First-principles data

Within r²SCAN, Li3Sr3Cd in Imm2 is found to have a r.m.s. velocity on the Fermi surface of 4.93 10⁵ m/s, an intraband plasma frequency for a-axis polarisation of 3.17 eV, a plasma energy along the b direction of 3.79 eV and a Drude plasma frequency for E ∥ c of 3.45 eV.
Hf3Cu4Si2 in P-62m was studied in r²SCAN, where its r.m.s. velocity on the Fermi surface equals 3.14 10⁵ m/s, its intraband plasma frequency for a-axis polarisation equals 2.45 eV, its plasma energy along the b direction equals 2.45 eV and its Drude plasma frequency for E ∥ c equals 2.51 eV.
Ir3Si in I4/mcm was studied in r²SCAN, where its r.m.s. velocity on the Fermi surface equals 2.35 10⁵ m/s, its intraband plasma frequency for a-axis polarisation equals 2.44 eV, its plasma energy along the b direction equals 2.44 eV and its Drude plasma frequency for E ∥ c equals 2.82 eV.
SrPtZn in Pnma was studied in r²SCAN, where its r.m.s. velocity on the Fermi surface equals 6.86 10⁵ m/s, its intraband plasma frequency for a-axis polarisation equals 3.77 eV, its plasma energy along the b direction equals 4.58 eV and its Drude plasma frequency for E ∥ c equals 3.99 eV.
PdCd2In in P6_3/mmc was studied in r²SCAN, where its r.m.s. velocity on the Fermi surface equals 11.34 10⁵ m/s.
HfRu in Fd-3m was studied in r²SCAN, where its r.m.s. velocity on the Fermi surface equals 5.61 10⁵ m/s, its intraband plasma frequency for a-axis polarisation equals 5.99 eV, its plasma energy along the b direction equals 5.99 eV and its Drude plasma frequency for E ∥ c equals 5.99 eV.
Nb2SbS2 in P21/m was studied in r²SCAN, where its r.m.s. velocity on the Fermi surface equals 3.84 10⁵ m/s, its intraband plasma frequency for a-axis polarisation equals 1.06 eV, its plasma energy along the b direction equals 3.55 eV and its Drude plasma frequency for E ∥ c equals 1.54 eV.
Hf2ZnN in Cmcm was studied in r²SCAN, where its r.m.s. velocity on the Fermi surface equals 4.13 10⁵ m/s, its intraband plasma frequency for a-axis polarisation equals 4.59 eV, its plasma energy along the b direction equals 2.76 eV and its Drude plasma frequency for E ∥ c equals 2.78 eV.